First-principles data

At the HSE06 level, a Si vacancy near the interface of nitrided SiO2 on the polar faces of 4H-SiC (5.8 Å into the 4H-SiC from interface 1, the Si face, (0001), of 4H-SiC against nitrided SiO2, at a site bonded to 4 C) (remark: one site in one model; the defect moves or rebonds away from this site; this method missed its lab check) shows an isotropic hyperfine constant a_iso for C-13 on the atom carrying the most spin, charge state 0 of 55.4 MHz.
At the HSE06 level, interstitial carbon near the 4H-SiC(0001)/Al2O3 interface (a-Al2O3 on 4H-SiC(0001), Si face, interface 1, 3.1 Å into the Al2O3, neighbours 1 Al, 2 O at q = +2, 4 Al at q = -4) (remark: one site in one model; this method missed its lab check) shows an isotropic hyperfine constant a_iso for C-13 on the atom carrying the most spin, charge state -1 of 52.3 MHz.
According to HSE06, substitutional C on an O site with added F near the amorphous HfO2/amorphous InGaZnO4 interface (distance from interface 1 into the amorphous InGaZnO4: 0.9 Å) (remark: one site in one model; this method missed its lab check) has an isotropic hyperfine constant a_iso for C-13 on the atom carrying the most spin, charge state 0 of 52.8 MHz.
At the HSE06 level, substitutional C on an O site with added H near the amorphous Al2O3/amorphous InGaZn4O7 interface (distance from interface 1 into the amorphous InGaZn4O7: 1.9 Å) (remark: one site in one model; the passivant doesn't stay bonded at the defect; its depth differs with its charge; this method missed its lab check) shows an isotropic hyperfine constant a_iso for C-13 on the atom carrying the most spin, charge state +2 of 82.0 MHz.